r2SCAN gives ordered Ba0.5Sr0.5BiO3 (space group P21) (300 K) a lattice contribution to the thermal conductivity along a within one grain of size 100 nm of 1.4 W m-1 K-1, a phonon thermal conductivity in the b direction inside one 100 nm grain of 1.4 W m-1 K-1 and a phonon thermal conductivity in the c direction inside one 100 nm grain of 1.2 W m-1 K-1.
r2SCAN predicts that Bi2O3 (bismuth oxide) (space group P21/c) (300 K) has a lattice contribution to the thermal conductivity along a within one grain of size 100 nm of 0.71 W m-1 K-1, a phonon thermal conductivity in the b direction inside one 100 nm grain of 1.1 W m-1 K-1 and a phonon thermal conductivity in the c direction inside one 100 nm grain of 0.83 W m-1 K-1.
r2SCAN+rVV10 predicts that matlockite-type calcium hydride bromide (600 K) has a lattice contribution to the thermal conductivity along a within one grain of size 100 nm of 2.2 W m-1 K-1, a phonon thermal conductivity in the b direction inside one 100 nm grain of 2.2 W m-1 K-1 and a phonon thermal conductivity in the c direction inside one 100 nm grain of 0.80 W m-1 K-1.
r2SCAN predicts that NbO2 (space group P-1) (at 600 K) (remark: metallic, and in good metals electrons carry most of the heat; the lattice part leaves out scattering by electrons, so may be too high) has a lattice contribution to the thermal conductivity along a within one grain of size 100 nm of 2.9 W m-1 K-1, a phonon thermal conductivity in the b direction inside one 100 nm grain of 3.1 W m-1 K-1 and a phonon thermal conductivity in the c direction inside one 100 nm grain of 3.3 W m-1 K-1.
r2SCAN+U gives Zn2Al3CrO8 (space group R-3m) (600 K) a lattice contribution to the thermal conductivity along a within one grain of size 100 nm of 8.7 W m-1 K-1, a phonon thermal conductivity in the b direction inside one 100 nm grain of 8.7 W m-1 K-1 and a phonon thermal conductivity in the c direction inside one 100 nm grain of 9.0 W m-1 K-1.
r2SCAN predicts that Ag3SnP7 (space group P21/m) (at 300 K) has a lattice contribution to the thermal conductivity along a within one grain of size 100 nm of 1.6 W m-1 K-1, a phonon thermal conductivity in the b direction inside one 100 nm grain of 1.7 W m-1 K-1 and a phonon thermal conductivity in the c direction inside one 100 nm grain of 1.6 W m-1 K-1.
r2SCAN+rVV10 predicts that β-hafnium nitride bromide (space group R-3m) (300 K) has a lattice contribution to the thermal conductivity along a within one grain of size 100 nm of 13 W m-1 K-1, a phonon thermal conductivity in the b direction inside one 100 nm grain of 13 W m-1 K-1 and a phonon thermal conductivity in the c direction inside one 100 nm grain of 0.68 W m-1 K-1.
r2SCAN+rVV10 gives AgAlTeSe (space group Cc) (300 K) a lattice contribution to the thermal conductivity along a within one grain of size 100 nm of 0.75 W m-1 K-1, a phonon thermal conductivity in the b direction inside one 100 nm grain of 0.69 W m-1 K-1 and a phonon thermal conductivity in the c direction inside one 100 nm grain of 0.74 W m-1 K-1.